First-principles data

Q: What does HSE06 hybrid DFT give for a single oxygen vacancy near the interface between (100)-oriented orthorhombic HfO2 and the amorphous SiO2 beneath it (within a-SiO2, 3.0 Å beyond interface 1, first shell of 2 Si) (remark: one site in one model; a metastable level; this method missed its lab check)?
A: The transition level above valence band of orthorhombic HfO2 (+2/+1) is 2.74 eV, the transition level below conduction band of orthorhombic HfO2 (+2/+1) is 3.29 eV, the transition level above valence band of amorphous SiO2 (+2/+1) is 3.25 eV, the transition level below conduction band of amorphous SiO2 (+2/+1) is 4.22 eV, the transition level above valence band of orthorhombic HfO2 (+1/0) is 1.84 eV and the transition level below conduction band of orthorhombic HfO2 (+1/0) is 4.20 eV.